At the ωB97M-V/C-PCM//B3LYP-D4 level, the Si–N scission reaction between F⁻ and a water-solvated silicon nitride cluster (SiF₃-NHSiH₃) (1 M etchant, 6 more waters treated explicitly, associative channel) (remark: this method missed its lab check; in ωB97M-V/SMD it lies below a neighboring minimum, so is no barrier from that side) shows a Gibbs energy of the fourth transition state relative to the separated reactants (2 H transfers, 25 °C) of -13.4 kJ/mol.